DFT results

| Crystal | Case | Functional | Remark | Result |
|---|---|---|---|---|
| t-ZrO2 (110) slab in vacuum (P42/nmc, 6 cation layers) | reference cell for hkl: 3.6 × 3.6 × 5.2 Å, adsorbate loading per face: 2 HF per 26 Å² | one-shot HSE06 on r²SCAN+rVV10 orbitals and geometries | not checked against measurements; sensitive to the arrangement of H; the k-mesh can miss a band edge | ionisation energy (mean of both faces) 8.27 eV; electron affinity (mean of both faces) 2.30 eV; computed band gap (counting any surface states) 5.98 eV |
| t-Hf0.5Zr0.5O2 (112) slab in vacuum (P42/nmc, 8 cation layers) | Miller indices referred to a 3.6 × 3.6 × 5.2 Å cell, alternating Hf and Zr planes, 1 O each replaced by 2 F per surface per 37 Å² cell | HSE06 on r²SCAN+rVV10 geometries | not checked against measurements; the film left that phase as it relaxed, and what it became depends on the search; the k-mesh can miss a band edge | ionisation energy (mean of both faces) 8.98 eV; electron affinity (mean of both faces) 3.38 eV; computed band gap (counting any surface states) 5.60 eV |
| free-standing (001) nanosheet of β-Ga2O3 (C2/m) containing 6 layers of cations | ε_∥ = -2% (biaxial), both faces clean, (hkl) in the 12.2 × 3.0 × 5.8 Å setting | one-shot HSE06 on r²SCAN+rVV10 orbitals and geometries | not checked against measurements; the k-mesh can miss a band edge | ionisation energy (mean of both faces) 7.96 eV; electron affinity (mean of both faces) 5.29 eV; computed band gap (counting any surface states) 2.66 eV |
| substrate-free ultrathin film of anatase-type TiO2 (parent space group I41/amd, (001) orientation, 2 cation layers) | nothing adsorbed on either face | r²SCAN+rVV10 | not checked against measurements; the k-mesh can miss a band edge | ionisation energy (mean of both faces) 6.96 eV; electron affinity (mean of both faces) 3.96 eV; computed band gap (counting any surface states) 3.00 eV |
| free-standing (101) slab of polar orthorhombic (Pca21) HfO2 with 8 cation layers | ε_biaxial = -1.5%, 1 OH⁻(ads) on P+ and 1 H⁺(ads) on P− per cell of area 35 Å², polar axis ∥ [001] | one-shot HSE06 on r²SCAN+rVV10 orbitals and geometries | not checked against measurements; sensitive to the arrangement of H; the k-mesh can miss a band edge | ionisation energy (polarization's positive face) 6.93 eV; ionisation energy (polarization's negative face) 6.81 eV; electron affinity (polarization's positive face) 1.48 eV; electron affinity (polarization's negative face) 1.36 eV; computed band gap (counting any surface states) 5.45 eV |
| free-standing (10-10) film of 2 cation layers cut from hexagonal (P-3m1) La2O3 | orientation given in the axes of a 3.9 × 3.9 × 6.1 Å cell, both faces clean | HSE06 on r²SCAN+rVV10 geometries | this method missed its lab check; it may have no barrier to the lower form; only metastable; the k-mesh can miss a band edge | ionisation energy (from the bulk band edge, mean of both faces) 6.63 eV |
| a free-standing (11-20) film of 8 cation layers cut from wurtzite (P63mc) ZnO | bare | r²SCAN+rVV10 | the same calculation in HSE06 missed its lab check; the k-mesh can miss a band edge | ionisation energy (from the bulk band edge, mean of both faces) 6.28 eV |
| free-standing (110) film of 3 cation layers cut from zinc blende (F-43m) AlN | orientation given in the axes of a 4.4 × 4.4 × 4.4 Å cell, both faces clean | r²SCAN+rVV10 | not checked against measurements; the k-mesh can miss a band edge | ionisation energy (mean of both faces) 5.33 eV; electron affinity (mean of both faces) 3.31 eV; computed band gap (counting any surface states) 2.03 eV |
| a free-standing (100) film of 5 cation layers cut from rutile (P42/mnm) GeO2 | bare | HSE06 on r²SCAN+rVV10 geometries | not checked against measurements; the k-mesh can miss a band edge | ionisation energy (mean of both faces) 9.72 eV; electron affinity (mean of both faces) 5.62 eV; computed band gap (counting any surface states) 4.10 eV |